Compound & System & Method & Remark & Result \\
\hline
Si$_{30}$C$_{10}$O$_{55}$H$_{30}$ model of organosilicate glass (SiCOH) with a methyl-to-silicon ratio of 1:3 & one Ne atom & transition-state theory on r2SCAN on r2SCAN+rVV10 geometries & not checked against measurements; the glass is a bond-switching model; uncertain by an order of magnitude or more; a real film may be far more permeable & log10 of the permeability in mol/(m s Pa) (dilute gas, 25 °C, median over 5 cells) -16.8; log10 of the permeability in mol/(m s Pa) (dilute gas, 200 °C, median over 5 cells) -15.5; log10 of the permeability in mol/(m s Pa) (dilute gas, 400 °C, median over 5 cells) -14.8 \\
one N atom replacing one O atom in amorphous In-Ga-Zn oxide (In:Ga:Zn atomic ratio 1:1:2) & n-type limit (E$_F$ at the CBM), chemical potentials set by ½N$_2$ and ½O$_2$, original first shell of the O site: Zn at 1.97 Å, In at 2.12, 2.17 and 2.30 Å & HSE06 (relaxed in HSE06) & a learned potential made the glass; not checked against measurements, and a related check on crystals missed; one site in one model & formation energy (charge +1) 5.62 eV; formation energy (charge 0) 4.77 eV; formation energy (charge -1) 3.62 eV \\
intermediate in the addition MoO$_2$Br$_2$(g) + HCHO(g) → Mo(HCOO)(OH)Br$_2$(g) & singlet, whose only reacting bonds are the old H-C and the new C-O & PW6B95-D3(BJ)//ωB97X-D3(BJ) & not checked against measurements & enthalpy at 298 K relative to the separated reactants 4.0 kJ/mol \\
reaction Ir(EtCp)(cod)* → Ir(cyclo[CCH2CH2CHCHCH2CH2CH])(EtCp)* + H* on Ir(111) precovered with 5.0 O per nm² & 1.61 nm² cell, cod: 1,5-cyclooctadiene & rev-vdW-DF2 & the barrier may be too high, as the path starts above the reactants' lowest state & C-H distance in the transition state (breaking bond) 1.81 Å; magnitude of the transition state's imaginary frequency (rigid slab) 614 cm-1; net Bader charge on the adsorbate in the transition state 0.37 e; zero-point correction to the forward barrier -0.23 eV \\